Computed values

orthorhombic copper magnesium vanadium oxide (CuMg30VO32) (space group Pmmm) by HSE06 → calculated band gap 2.13 eV
tetragonal V5W4Mn intermetallic (space group P4/mmm) by r2SCAN → permittivity at 633 nm (ε1) 0.16, permittivity at 633 nm (ε2) 25
triclinic C12H8Cl3NO2S (space group P-1) by r2SCAN+rVV10 → calculated least direct gap 3.98 eV
orthorhombic CrRu3 intermetallic (space group Imm2) by r2SCAN → energy of formation 0.04 eV per atom
tetragonal ordered HgTe0.75S0.25 (space group P-4m2) by r2SCAN+rVV10 → mean Bader charge (Hg) 0.27 e, mean Bader charge (Te) -0.16 e, mean Bader charge (S) -0.61 e
tetragonal FeNi2Au intermetallic (space group I4/mmm) by r2SCAN → colour CIELAB (L*) 86, colour CIELAB (a*) -1, colour CIELAB (b*) 2, colour CIELAB (C*) 2
monoclinic lanthanum indium aluminum selenide (LaIn2AlSe6) (space group C2/c) by r2SCAN+rVV10 → field gradient Vzz (La) -13.3 ×10²¹ V/m², field gradient's asymmetry (La) 0.57, quadrupole coupling size (La) 66.4 MHz, highest NQR line (La) 13.7 MHz, field gradient Vzz (In) -8.95 ×10²¹ V/m², field gradient's asymmetry (In) 0.50
tetragonal Hf2CuAl intermetallic (space group P4/mmm) by r2SCAN → absorption of a small sphere in water (400 to 700 nm) 17 μm²/μm³, absorption of a small sphere in water (700 to 1350 nm) 4.7 μm²/μm³
monoclinic thallium terbium yttrium sulfide (Tl2TbYS4) (space group P2/m) by r2SCAN+rVV10 (remark: 4f levels left out) → energy above hull 0.0 meV/atom, density 6.31 g/cm³, formation energy with spin-orbit coupling -1.702 eV/atom
monoclinic potassium terbium erbium selenide (K2TbErSe4) (space group P2/m) by r2SCAN+rVV10 → hole mass (along b) 0.50 m_e, hole mass (along a) 0.50 m_e, hole mass (normal to the ab plane) 3.0 m_e
hexagonal Ca2Ni3Zn intermetallic (space group P6_3/mmc) by r2SCAN → wavelength (dip in reflectance) 400 nm, reflectance (dip in reflectance) 49 %
monoclinic LaV(PO4)2 (space group C2) by r2SCAN+U → Curie Weiss temperature -4.7 K
TiFe2Pt (space group P4/mmm) by r2SCAN → site moments (Ti) -0.93 μB, site moments (Fe) 2.60 μB, site moments (Pt) 0.09 μB
hexagonal copper vanadium sulfide (CuVS2) (space group P6_3/mmc) by r2SCAN → nearest neighbours (Cu–S) 2.14 Å, nearest neighbours (V–S) 2.37 Å
orthorhombic TaNb2Sn intermetallic (space group Ama2) by r2SCAN → interband ε2 (3 eV) 20, interband ε2 (5 eV) 9.8
tetragonal Ti2MnIr2AgAl2 (space group P-4m2) by r2SCAN → states at the Fermi level per eV per atom of its element (Ti 3d) 0.36, states at the Fermi level per eV per atom of its element (Mn 3d) 0.34, states at the Fermi level per eV per atom of its element (Ir 5d) 0.22, states at the Fermi level per eV per atom of its element (Ag 4d) 0.11, states at the Fermi level per eV per atom of its element (Al 3p) 0.18